Calculated properties

When the dimer H-Si-NH-Si(O)-F (strain = −1%) is calculated with Quantum ESPRESSO (PBE, equivalent core), the O 1s CLS is -0.99 eV and the Si 2p XPS shift of the right-hand atom is 2.29 eV.
When the +0.5% strained F-Si-Si(NH)-OH dimer structure is calculated with VASP (PBE, initial state), the O 1s CLS is -0.09 eV and the Si 2p XPS shift of the right-hand atom is 0.40 eV.
We ran Quantum ESPRESSO (PBE, equivalent core) on the Si–CH$_2$–Si(O)(O) dimer capped with H$_2$N– (left) and –Br (right) at a strain of +1.5% and found that its O 1s CLS is -0.07 eV and its Si 2p XPS shift of the right-hand atom is 2.66 eV.
When the dimerized H$_3$CO–Si(O)(O)–Si–NH$_2$ surface is calculated with r²SCAN ΔSCF with a full core hole, the O 1s CLS is 0.37 eV, the ΔE$_B$(Si 2p) of the left atom is 2.60 eV and the Si 2p XPS shift of the right-hand atom is 0.82 eV.
We ran VASP (PBE, half hole) on H2N–Si(O)–O–Si–H dimers at +0.5% strain and found that its O 1s CLS is -0.77 eV, its ΔE$_B$(Si 2p) of the left atom is 1.82 eV and its Si 2p XPS shift of the right-hand atom is 1.17 eV.
When the Si–S–Si(O)(O) dimer capped with HO (left) and NH$_2$ (right) at +0.5% applied strain is calculated with VASP (PBE, half hole), the O 1s CLS is -0.81 eV and the Si 2p XPS shift of the right-hand atom is 3.60 eV.
When H2N–Si–NH–Si(O)–OCH3 dimers is calculated with Quantum ESPRESSO (PBE, equivalent core), the O 1s CLS is 0.55 eV and the ΔE$_B$(Si 2p) of the left atom is 1.24 eV.
We ran VASP (PBE, half hole) on a surface of H$_3$CO–Si(O)(O)–Si–SH dimers at a strain of +0.5% and found that its O 1s CLS is 0.30 eV, its ΔE$_B$(Si 2p) of the left atom is 2.65 eV and its Si 2p XPS shift of the right-hand atom is 0.78 eV.
We ran r²SCAN ΔSCF with a full core hole on the H-Si-S-Si(O)-CH$_3$ dimer structure at an applied strain of +1% and found that its O 1s CLS is -1.12 eV, its ΔE$_B$(Si 2p) of the left atom is 0.80 eV and its Si 2p XPS shift of the right-hand atom is 1.36 eV.
When the Si–Si(O)(O) dimer functionalized with H$_3$CO– on the left and –OH on the right is calculated with VASP (PBE, initial state), the O 1s CLS is -0.03 eV, the ΔE$_B$(Si 2p) of the left atom is 0.46 eV and the Si 2p XPS shift of the right-hand atom is 1.49 eV.
When the H$_3$CO–Si–CH$_2$–Si(O)(O)–OH surface dimer is calculated with VASP (PBE, initial state), the O 1s CLS is 0.37 eV, the ΔE$_B$(Si 2p) of the left atom is 0.69 eV and the Si 2p XPS shift of the right-hand atom is 0.90 eV.
We ran VASP (PBE, half hole) on the Si–Si dimer with H$_2$P– on the left atom and –OH on the right under +0.5% applied strain and found that its O 1s CLS is -0.10 eV and its ΔE$_B$(Si 2p) of the left atom is 0.23 eV.
When H3CO–Si–O–Si(NH)–OH dimers at +1.5% strain is calculated with Quantum ESPRESSO (PBE, equivalent core), the O 1s CLS is 0.16 eV, the ΔE$_B$(Si 2p) of the left atom is 1.78 eV and the Si 2p XPS shift of the right-hand atom is 1.86 eV.
We ran Quantum ESPRESSO (PBE, equivalent core) on H–Si(NH)–CH2–Si–OCH3 dimers at −1% strain and found that its O 1s CLS is 0.14 eV and its ΔE$_B$(Si 2p) of the left atom is 0.76 eV.